Simulation summary

At the LDA level, LaPt2GeSi [P4/nmm, #129] (remark: doubtful: it includes the strain energy of another functional's geometry) shows an energy of formation of -1.1 eV per atom.
At the PBE level, ordered Ta1.5Nb1.5Sb [R32, #155] (1 + 1 superlattice) shows a volume of 19 Å³ per atom.
According to LAK, ZrTaCP [P4/mmm] (remark: doubtful: it includes the strain energy of another functional's geometry) has an energy of formation of -0.5 eV per atom.
According to HSE06@PBE, Cs2MgCdBr6 [P-6m2, #187] (2 + 2 superlattice) has a calculated band gap of 4.4 eV.
At the r²SCAN level, a two-dimensional (2D) nanosheet of TaSTe shows a calculated band gap of 0.0 eV.
At the PBE+D3(BJ) level, a sheet of AuInSe2 (two layers, turned 180°, Au over In) shows a lattice constant a of 4.326 Å, a mean distance to the nearest neighbour of 2.581 Å, a height between the outermost atoms of 10.27 Å and a spacing of the two layers' centres of 6.580 Å.
According to rev-vdW-DF2, In3GaTe2S2 [P3m1] has an energy of formation of -0.4 eV per atom.
At the RPBE level, BaAuBi [P6_3/mmc, #194] shows a shear modulus (Hill average) of 20.51 GPa, a Young's modulus (Hill average) of 51.91 GPa, an elastic constant C11 of 85.05 GPa, an elastic constant C12 of 40.12 GPa, an elastic constant C13 of 15.10 GPa and an elastic constant C33 of 46.79 GPa.